Calculated properties

amorphous H$_{12}$Si$_{108}$ (a-Si:H, 10 at.% H), reaction Si-H + HBr → Si-Br + H2 of one molecule with one Si-H bond, at one 1.5 Å bond picked for a low product, with the attacked Si bonded to 1 H and 3 Si, and the leaving H to 1 Si, with the molecule beside it, before it reacts
functional: r²SCAN+rVV10
remark: a learned potential made the glass
Bader atomic charge Q of the attacked silicon centre: 0.74 e
partial charge (Bader) on the leaving H: -0.63 e
Bader charge of the bromine from the molecule: -0.19 e
net atomic charge of the transferred H from Bader analysis: 0.12 e

hexagonal La$_{2}$O$_{3}$, $\mathrm{N_{O}}$ center, net magnetization 0 μB (q = +1), 1 μB (q = 0), metastable geometry for q = 0
functional: DD-r²SCAN
remark: one charge is never the lowest (negative U); such barriers missed their lab check, and real ones can be far lower
Marcus-theory energy barrier to electron capture, initial charge +1: 0.00 eV

m-HfO$_{2}$(001), bare and reconstructed, then with O replaced by 2 Br at 0.9 per nm², recoil ejection of Hf from the surface, kick along the outward normal to the Hf atom, which has 5 Hf-O and 1 Hf-Br bonds to the surface and lies 1.92 Å below the highest atom, 1.06 nm² cell at 0 K, one trajectory after a recoil of 14.96 eV, the departing fragment being the kicked atoms with any ligands that hung on them, less any that have broken away
functional: r²SCAN molecular dynamics
remark: may be off, as the trajectory didn't conserve energy well
sphere-integrated spin magnetization of the escaping fragment at 14.42 fs: 0.00 μ_B
sphere-integrated spin magnetization of the escaping fragment at 26.81 fs: 0.00 μ_B
sphere-integrated spin magnetization of the escaping fragment at 43.08 fs: 0.00 μ_B
sphere-integrated spin magnetization of the escaping fragment at 60.53 fs: 0.00 μ_B
sphere-integrated spin magnetization of the escaping fragment at 78.53 fs: 0.00 μ_B
sphere-integrated spin magnetization of the escaping fragment at 101.16 fs: 0.00 μ_B

dissociation of cyclo[CH(O)CH$_{2}$CH$_{2}$CHCHCH$_{2}$CH$_{2}$CH]* into COD* and O* on the Pt(111) surface, cod: 1,5-cyclooctadiene
functional: rev-vdW-DF2
remark: this method missed its lab check
E$_{a}$ from the adsorbed reactant: 0.99 eV

gas-phase ligand-exchange reaction RuCl4 + SiH2I2 → RuCl3I + SiH2ClI
functional: transition-state theory with Eckart tunneling on CCSD(T)//ωB97X-D3(BJ)
remark: not checked against measurements; a ground state's spin is unsure; part of the path wasn't followed, so the barrier may be higher; its basis overbinds saddles with such heavy atoms, so the barrier is probably too low
log10 of the bimolecular rate constant in cm³/(molecule·s) at 100 °C (high-pressure limit): -22.8
log10 of the bimolecular rate constant in cm³/(molecule·s) at 200 °C (high-pressure limit): -21.1
log10 of the bimolecular rate constant in cm³/(molecule·s) at 300 °C (high-pressure limit): -20.0
log10 of the bimolecular rate constant in cm³/(molecule·s) at 400 °C (high-pressure limit): -19.2

amorphous indium gallium zinc oxide with an atomic ratio of In:Ga:Zn = 3:1:2, O atom (bonded to 4 In; 3.91 Å from the defect) at interstitial H (charge -1; as H on metal; nearest metals In at 1.9 Å, In at 2.0 Å, Zn at 2.3 Å, Zn at 2.8 Å and In at 3.2 Å)
functional: HSE06 on r²SCAN geometries
remark: such values missed their lab check; a learned potential made the glass; usually not the lowest form at this charge
¹⁷O quadrupole coupling C_Q (eQV_zz/h): 4.67 MHz

2H-MoS$_{2}$, $\mathrm{C_{S}}$-$\mathrm{Cl_{S}}$, 2H phase, experimental lattice constants, charge state +1, C_3v symmetry
functional: DFT-r2SCAN
average C–Mo bond length over 3 bonds to the defect C: 2.008 Å
total spin magnetic moment: 0 μ_B

otherwise H-covered 2×1 surface of diamond(001), reaction CH3* + H* → CH4(g) (recombinative desorption) at the two atoms of one dimer (C-CH3 and C-H), in-plane supercell area 1.01 nm²
functional: r²SCAN+rVV10
remark: not checked against measurements
reaction energy to the separated products: 3.01 eV
ΔE$_{rxn}$ (adsorbed products, before desorption): 2.87 eV
energy required to desorb the gaseous product: 0.14 eV

a 4-atom Fe cluster on α-cristobalite SiO2(101) with 2.4 OSiMe3 and 2.4 OH per nm², unreacted with the surface
functional: HSE06+D3(BJ)//r²SCAN+rVV10
remark: the same calculation in r2SCAN+rVV10 missed its lab check; may include a change of the surface itself; an atom lies within the surface; a lower flat form between the capping groups may have been missed; rests on an intact structure that is metastable against reacting with the surface; the flat form isn't level
total energy difference, heaped or upright configuration minus flat-lying configuration: -1.01 eV

amorphous indium gallium zinc oxide with an atomic ratio of In:Ga:Zn = 1:1:4, O atom (bonded to 1 In and 3 Zn; 3.66 Å from the defect) at interstitial H (charge +1; as a hydroxyl; nearest metals Zn at 2.4 Å, Zn at 2.4 Å, Zn at 2.5 Å, Zn at 2.7 Å and In at 2.7 Å)
functional: LAK on r²SCAN geometries
remark: such values missed their lab check; a learned potential made the glass
¹⁷O quadrupole coupling C_Q (eQV_zz/h): -1.95 MHz

O vacancy near the interface of orthorhombic HfO$_{2}$(100) on amorphous Al$_{2}$O$_{3}$, distance into orthorhombic HfO$_{2}$ from interface 2: 4.6 Å, site with 3 Hf bonds
functional: DFT-HSE06
remark: one site in one model; this method missed its lab check
isotropic part of the 177Hf hyperfine tensor at the atom with the largest spin, charge state -1: -15.0 MHz

reaction Al(CH3CH(CH2)CH3)3I* + ZrI3* → Al(CH3CH(CH2)CH3)2I* + Zr(CH3CH(CH2)CH3)I3* on Al-terminated D023-ZrAl3(110)
functional: rev-vdW-DF2
remark: this method missed its lab check; an adsorbate has partly split
transition-state energy relative to the separately adsorbed reactants: 1.14 eV